Computed values

monoclinic TlV(SO4)2 [C2/m] / DFT (r2SCAN) (remark: the magnetic order is undecided) / net magnetic moment μ 0.17 μB/atom
monoclinic RbAgTiTe3 [P2_1/m] / r²SCAN+rVV10 / calculated density 5.72 g cm⁻³ / cohesive energy Ec 3.54 eV/atom
tetragonal FeTaO4 [I4_1md] / r²SCAN+U / max. AM spin splitting 0.60 eV / average altermagnetic (AM) splitting of opposite-spin bands 0.107 eV
half-Heusler YNiSb, compare: mixture / BEEF-vdW / E_f (BEEF-vdW) -0.879 eV/atom / formation energy uncertainty from the BEEF-vdW ensemble 0.135 eV/atom / spread in the energy relative to the mixture of competing phases 72 meV atom⁻¹ / proportion of ensemble members predicting it to be more stable than the competing-phase mixture 96 %
monoclinic BaAuBO3 [C2/m] / DFT (r2SCAN) / calculated density 6.00 g cm⁻³ / cohesive energy Ec 5.53 eV/atom
WRh6Pt2Zn [P2/m] / DFT (r2SCAN) / calculated density 14.68 g cm⁻³ / cohesive energy Ec 5.55 eV/atom / DOS at the Fermi level 0.93 per eV per atom
LaCuCdAs2 [P3m1] / DFT (r2SCAN) / net magnetic moment μ 0.00 μB/atom
BaB2O4 [P-1] / DFT (r2SCAN) / net magnetic moment μ 0.00 μB/atom
triclinic Na5Co3O8 [P1] / r²SCAN+U / net magnetic moment μ 0.12 μB/atom
orthorhombic Sr2TaO3(BO3) [Cmcm] / hybrid DFT (HSE06) / computed minimum direct energy gap 5.51 eV
rhombohedral Sc2(BO3)F3 [R32] / the Bethe-Salpeter equation (on r²SCAN's bands) / BSE-calculated electron–hole binding energy of the lowest-lying spin-singlet exciton 1.756 eV / energy of the lowest singlet exciton relative to the lowest triplet 146.4 meV
orthorhombic Na2MnF4 [Pbam] / r²SCAN+U (remark: the magnetic order is undecided) / net magnetic moment μ 0.00 μB/atom
tetragonal LaMnSbO [P4/nmm] / r²SCAN+rVV10 / calculated density 6.47 g cm⁻³ / energy relative to the most stable decomposition products -103 meV atom⁻¹ / cohesive energy Ec 5.38 eV/atom
trigonal WAlSi [P3_212] / DFT (r2SCAN) / calculated density 9.34 g cm⁻³ / energy relative to the most stable decomposition products -1 meV atom⁻¹ / cohesive energy Ec 5.66 eV/atom / DOS at the Fermi level 0.49 per eV per atom
triclinic Y2Be2O5 [P-1] / DFT (r2SCAN) / net magnetic moment μ 0.00 μB/atom
Cu4Be3B3S10 [C2] / DFT (PBE) / net magnetic moment μ 0.00 μB/atom
orthorhombic TiOBr [Pmmn] / r²SCAN linear response, Monte Carlo / T_N (linear response) 22 K
trigonal Si4BiAs3 [P-3m1] / r²SCAN+rVV10 / volume 24.7 Å³/atom
triclinic Tl2SiS3 [P-1] / DFT (PBE) / enthalpy of formation -0.60 eV/atom
orthorhombic Lu3O4I [Cmcm] / a fit to the RPA's screening (on r²SCAN's bands) / range-separation parameter μ 1.39 Å⁻¹
TiMnRuIr [F-43m] / r²SCAN+rVV10 / calculated density 11.66 g cm⁻³ / cohesive energy Ec 6.29 eV/atom / DOS at the Fermi level 0.845 per eV per atom
rhombohedral P4S4 [R3m] / r²SCAN+D4 / enthalpy of formation -0.12 eV/atom; vs experiment: P4S4 (phase not stated): formation enthalpy = -170.5 kJ/mol (298 K)
orthorhombic Cs3Tl3Bi2 [Cmcm] / DFT (PBE) / net magnetic moment μ 0.00 μB/atom
orthorhombic AgMgN [Fddd] / DD-RSH-CAM with spin-orbit coupling / computed minimum direct energy gap less the fundamental gap with the dielectric-dependent range-separated hybrid DD-RSH-CAM 0.00 eV